First-principles data

With r²SCAN, we obtain for a Ga atom (bonded to 4 O; 3.71 Å from the defect) at an O vacancy (charge 0; the missing O was bonded to 2 In and 1 Ga; nearest metals Ga at 1.5 Å, In at 1.8 Å, In at 2.3 Å, Ga at 3.4 Å and Ga at 3.4 Å) in indium gallium oxide (amorphous, 1 In per 2 Ga) (remark: not checked against measurements; a learned potential made the glass; with the core hole its sign may differ) an initial-state Ga 1s binding-energy shift (relative to its element's mean in the defect-free film) of -0.10 eV and an initial-state Ga 1s binding-energy shift (relative to the same atom without the defect) of 0.09 eV.
Calculations on Co on Ti's site in anatase TiO2 (I41/amd) (charge -1, spin 2, about Cs symmetry, nucleus: Ti with 6 O at 1.92 to 1.99 Å, 3.7 Å from the atom with the most spin) with DD-PBE0 on HSE06 geometries (remark: hardly checked against measurements for such a metal) yield an isotropic ⁴⁷Ti hyperfine coupling a of -1.15 MHz and an axial ⁴⁷Ti hyperfine coupling b (A∥ = a + 2b) of -0.33 MHz.
With r²SCAN, we obtain for an O atom (bonded to 2 In and 1 Ga; 3.79 Å from the defect) at an O vacancy with one H 3.7 Å away (charge +1; as H on metal; the missing O was bonded to 3 In and 1 Zn; the metals nearest to the vacant site are Zn at 1.6 Å, In at 2.1 Å, In at 2.6 Å, Zn at 3.0 Å and In at 3.0 Å) in a-InGaZnO (In:Ga:Zn = 5:1:3) (remark: such values missed their lab check; a learned potential made the glass) a quadrupole coupling C_Q of ¹⁷O of 3.66 MHz and a field-gradient asymmetry η of 0.66.
With HISS + transition-state theory with a kT/h prefactor, we obtain for an O vacancy in the interface region of SiO2 on Si(001), model 2 (1.4 Å into the Si from interface 1, total charge 0, reaction: Si-Si + H2S → Si-SH + H-Si) (remark: one path at one site in one model; may include a change elsewhere in the stack; not checked against measurements) a log10 of the zero-point-corrected forward rate per second (at 125 °C) of -2.7, a log10 of the zero-point-corrected forward rate per second (at 400 °C) of 3.9, a log10 of the zero-point-corrected reverse rate per second (at 125 °C) of -10.7 and a log10 of the zero-point-corrected reverse rate per second (at 400 °C) of -0.8.
Calculations on a Ga atom (bonded to 4 O; 3.54 Å from the defect) at interstitial H (charge +1; as a hydroxyl; nearest metals Ga at 2.3 Å, In at 2.5 Å, Zn at 2.5 Å, In at 2.8 Å and In at 3.4 Å) in a-InGaZnO4 with r²SCAN (remark: such values missed their lab check; a learned potential made the glass; includes a lasting rearrangement of the glass) yield a quadrupole coupling C_Q of ⁷¹Ga of -13.5 MHz and a field-gradient asymmetry η of 0.65.
Calculations on a Rh-for-Zr substitution in monoclinic ZrO2 (defect charge 0, electron spin 1/2, point symmetry ~C1) with HSE yield a net spin on all the O atoms of 0.29 electrons, a net spin on all the Rh atoms of 0.71 electrons and a net spin on all the Zr atoms of 0.01 electrons.
With rev-vdW-DF2//r²SCAN+rVV10, we obtain for the reaction C2H5* → H* + C2H4(g) (β-hydride elimination; the group's β H atom goes to a surface Sb atom that is bonded to its site) at two bonded surface atoms (Al-C2H5 and bare Sb) on otherwise clean AlSb(110) surface (1.61 nm² supercell) (remark: not checked against measurements) an activation barrier of 1.80 eV, a reverse barrier (from the adsorbed products) of 0.40 eV and an overall barrier (largest rise from any state to a later one, desorption included) of 1.93 eV.
With HISS + one-dimensional multiphonon theory with HSE06 coupling, we obtain for Zn on Ga's site next to a vacancy of N in wurtzite GaN (P63mc) (net spin 0 μB at charge +2 and 1 μB at charge +1) (remark: one charge is never the lowest (negative U); such values missed their lab check badly, and real capture can be far faster) a direct multiphonon capture cross-section at 300 K (hole capture at charge +1) of 9e-19 cm².
Calculations on the elementary step NH3* + Br* → NH2* + HBr* on Hf/N-terminated HfN(100) with r²SCAN+rVV10//rev-vdW-DF2 (remark: the same calculation in rev-vdW-DF2 missed its lab check; freeing the products takes more than this barrier; only an estimate, as no saddle converged; a reactant or product has no intact minimum) yield an activation barrier from the separately adsorbed reactants of 2.26 eV.
Calculations on the ligand-exchange reaction SiH(CH3)2(N(CH3)2) + BH3 → SiH2(CH3)(N(CH3)2) + BH2CH3 in the gas phase with PW6B95-D3(BJ)//ωB97X-D3(BJ) (remark: not checked against measurements) yield a reaction enthalpy at 298 K of -11.7 kJ/mol.
Calculations on N on O's site next to Zn on Al's site in α-Al2O3 (R-3c) (charge +1, spin 1/2, about C1 symmetry, nucleus: N with 1 O at 1.42 Å, 2 Al at 1.94 to 2.03 Å and 1 Zn at 2.22 Å, part of the defect and with the most spin) with r²SCAN on HSE06 geometries (remark: this charge is never the stable one) yield a quadrupole coupling eQVzz/h of ¹⁴N of -7.46 MHz and a net spin on the atom (in its Voronoi cell) of 0.689 electrons.
With PBE0-D3(BJ) on r²SCAN+rVV10 geometries, we obtain for the reaction Si-OH + H2S → Si-SH + H2O of one molecule with one Si-OH bond in amorphous SiO2 (OH/Si = 1/6, modeled as Si36O75H6) (single site chosen for low TS energy, bond length: 1.61 Å, attacked Si coordination: 4 O, leaving O coordination: 1 H + 1 Si, bond angle at that O: 125°) (remark: the same calculation in r2SCAN+rVV10 missed its lab check on reaction energies; the glass is a bond-switching model) a reaction energy (from the free gas and the empty glass, with the by-product removed to the gas, negative if favourable) of 0.69 eV.
Calculations on a surface Hf atom (bonded to 6 O, and to O of the adsorbate; 1.5 Å below the adsorbate-free surface's top heavy atom) beside the adsorbed product of the step O-H* + O-MoO2Cl* → (O)2MoO2* + HCl (earlier: MoO2Cl2 binds at O-H and loses Cl as HCl) on hydroxylated monoclinic HfO2(-111) surface (2.3 terminal OH/nm², 2.3 bridging OH/nm²) (0.76 nm⁻² coverage) with r²SCAN on r²SCAN+rVV10 geometries (remark: the product may have lower forms) yield a Bader charge of Hf (ground state) of 2.68 e and a Bader charge of Hf (with the core hole, counting its charge) of 2.83 e.
Calculations on AlSb (F-43m) with Ge on 3.12% of the Al sites (5.4×10²⁰ cm⁻³) (periodic array of neutral dopants, at the undoped r2SCAN+rVV10 lattice, no spin-orbit coupling) with TASK on r²SCAN geometries (remark: not checked against measurements) yield a band velocity relative to the undoped band's (corrected for the array's band folding, conduction band, at the level that one electron per dopant would reach) of 0.97, a spectral weight kept by the unfolded band (conduction band, at the level that one electron per dopant would reach) of 83 %, a share of the band on Ge (conduction band, at the level that one electron per dopant would reach) of 4.1 % and a share of the band on the replaced atom before doping (conduction band, at the level that one electron per dopant would reach) of 1.3 %.
Calculations on the reaction (Cp)* → CHCHCHCHCH* on Cu(111) with RPBE//rev-vdW-DF2 (remark: not checked against measurements) yield a reaction energy (each species adsorbed separately) of 1.61 eV.
With PBEsol ΔSCF on r²SCAN+rVV10 geometries, we obtain for a Cl atom (bonded to 3 Co of the surface; one of 3 alike) of reacted PCl3 (split into P (on Co) and 3 × Cl (on Co)) on Co(0001) (clean surface) (1.19 nm⁻² coverage) (remark: not checked against measurements; other products may be lower) a core-level Cl 2p3/2 binding-energy shift (relative to Cl bonded to P in gaseous PCl3, after adding the adsorbate-free surface's work function) of -2.64 eV.
Calculations on the reaction CH3CH(CH3)OH* → CH3CH(CH2)OH* + H* on Ir(111) precovered with 1.9 (EtCp) per nm² (1.61 nm² cell) with rev-vdW-DF2 (remark: this method missed its lab check on clean surfaces' barriers; any barrier to entering the layer is left out) yield an energy of the transition state relative to the gas-phase reactant of 0.15 eV.
With HSE06 on r²SCAN geometries, we obtain for an O atom (bonded to 4 Zn; 3.64 Å from the defect) at interstitial H (charge +1; as a hydroxyl; nearest metals Zn at 2.3 Å, Zn at 2.5 Å, Zn at 2.5 Å, Zn at 2.6 Å and Zn at 2.7 Å) in amorphous Ga-Zn oxide (Ga:Zn = 1:5) (remark: such values missed their lab check; a learned potential made the glass) a quadrupole coupling C_Q of ¹⁷O of -1.62 MHz.
Calculations on aqueous-phase Hf–O bond scission in the cluster model Hf(OH)3–OZr(OH)3 of doped or mixed HfO2 by a HF + H3O⁺ etchant (3 extra explicit H2O, [etchant] = 1 M (pre-associated), not the lowest path found, metal first coordinates the incoming group) with LC-ωPBE-D3(BJ)/SMD//B3LYP-D4 (remark: this method missed its lab check; the metal has fewer neighbors than in many solids, so may react far more easily than its film; the metal may hold too few waters; ωB97M-V's barriers on metals are below measured ones; forms with a further bridge, which can be much lower, were left out) yield a Gibbs energy barrier at 25 °C (largest rise from the reactants or any minimum reached first) of 59.7 kJ/mol.
Calculations on a Co-for-Si substitution in 3C-SiC (net magnetization 3 μB (q = 0), 4 μB (q = -1), metastable geometry for q = 0) with DD-r²SCAN (remark: the spin is unsure; such values missed their lab check) yield a relaxation energy (charge 0, from the geometry of charge -1) of 0.29 eV, a Huang Rhys factor (charge 0, from the geometry of charge -1) of 4.6, an effective phonon energy (charge 0, along the 0/-1 configuration coordinate) of 53 meV, a relaxation energy (charge -1, from the geometry of charge 0) of 0.33 eV, a Huang Rhys factor (charge -1, from the geometry of charge 0) of 4.9 and an effective phonon energy (charge -1, along the 0/-1 configuration coordinate) of 58 meV.
With r²SCAN, we obtain for substitutional Ag on the Co site at the coincidence-site interface of Si-terminated CoSi2(111) and β-Si3N4(0001) (solute on the most open Co site, one per 0.49 nm², 4:1 cell match, 0° rotation, Si3N4 strain -1.2% and -1.2%) (remark: not checked against measurements; an idealized interface, with no sites tried inside the Si3N4; depends on the coverage, as the cell is narrow) a segregation energy from a substitutional site in bulk CoSi2 (negative if bound) of -0.95 eV.
With r²SCAN+rVV10, we obtain for the etch step (*Ge)GeH2Cl + H2O(g) → *GeH + GeH2Cl(OH)(g) (H2O breaking the last Ge-Ge back bond) on slab of Ge(111) whose top-layer atoms are each capped with one H (cell area 1.25 nm²) a Ge-O distance at the transition state (a bond that the reaction forms) of 1.96 Å, a Ge-H distance at the transition state (a bond that the reaction forms) of 2.14 Å, a O-H distance at the transition state (a bond that the reaction breaks) of 1.05 Å and a Ge-Ge distance at the transition state (a bond that the reaction breaks) of 3.11 Å.
Calculations on the Be interstitial in Ta4N5 (I4/m) with optB86b-vdW on r²SCAN geometries (remark: not checked against measurements) yield a solution energy (against bulk Be) of 0.61 eV.
Calculations on a pair made of B at a substitutional site and N at a substitutional site in Si-I (M_tot = 0 μ_B at q = 0, M_tot = 1 μ_B at q = -1) with HISS (remark: such barriers missed their lab check, and real ones can be far lower) yield a classical capture barrier from the configuration-coordinate curves (electron capture at charge 0) of 0.07 eV and a Marcus capture barrier (electron capture at charge 0) of 0.04 eV.